orthorhombic Zr2RhIrGeTe (space group Pmm2) was studied in r²SCAN, where its shear modulus equals 68 GPa and its elastic modulus equals 177 GPa.

Within r2SCAN+U, triclinic LaTi7O12 (space group P1) is found to have a magnetic moment of 0.35 μB per atom.

orthorhombic Sc3BiSb2 (space group Immm) (spin-orbit: if heavy) was studied in the Boltzmann equation for a metal (on r2SCAN's electron-phonon coupling, with PBEsol's spin-orbit correction), where its phonon-limited electrical resistivity at room temperature equals 21.23 micro-ohm cm, its minimum over directions of the phonon-limited resistivity ρ at room temperature (r2SCAN, with SOC correction if any) equals 20.92 micro-ohm cm, its resistivity anisotropy ρ_max/ρ_min (r2SCAN, with any spin-orbit correction) equals 1.04, its r2SCAN electron mean free path at room temperature, including any spin-orbit correction equals 24.4 nm, its electron transport relaxation time τtr at room temperature (Drude model, r2SCAN, incl. any SOC correction) equals 38.2 fs and its r2SCAN resistivity of a square wire of width 8 nm at room temperature, including any spin-orbit correction equals 68.3 micro-ohm cm.

MoO3·H2O (space group P1) was studied in r2SCAN+rVV10, where its ΔHf equals -1.64 eV atom⁻¹. As measured, H2MoO4 (white, P-1) has a formation enthalpy of -256.9 kcal/mol (298 K).

Ag2Zn2Fe(PO4)3 (space group C2/c) (temperature: 300) was studied in r2SCAN+U, where its four-phonon contribution to the total scattering rate of heat-carrying phonons at room temperature (BTE, r2SCAN+U) equals 14.0 % and its r2SCAN+U BTE phonon MFP at 50% thermal conductivity accumulation at room temperature equals 2.4 nm.

monoclinic HgZnSi2As3P (space group Pc) was studied in r2SCANh (remark: without LO-TO splitting), where its highest phonon wavenumber at q = 0 (without LO–TO splitting) equals 484 cm^-1.

rhombohedral Hf2B2N (space group R-3m) was studied in r²SCAN, where its shear modulus equals 214 GPa and its elastic modulus equals 507 GPa.

Within r²SCAN, a (10-10)-oriented surface of rhombohedral Fe3Ni (space group R-3m) is found to have a surface energy σ of 2.63 J/m^2.

In4S5 (space group R-3m) was studied in r²SCAN, where its average volume per atom equals 22.8 Å3/atom.

tetragonal HfSiTe (space group P4/nmm) was studied in r²SCAN, where its theoretical density equals 8.04 g/cc, its energy relative to competing phases equals -9 meV per atom, its energy of cohesion equals 5.23 eV atom⁻¹ and its Fermi-level density of states equals 0.21 per eV per atom. Experiment gives HfSiTe (P4/nmm) a density of 8.47 g/cm³ (calculated from lattice parameters).

tetragonal PbMg4GeV2O12 (space group I-42d) was studied in r²SCAN, where its shear modulus equals 55 GPa and its elastic modulus equals 144 GPa.

rhombohedral Ca2Pr3As4Br (space group R-3m) was studied in HSE06 (remark: 4f levels left out), where its theoretical minimum direct band gap equals 0.83 eV.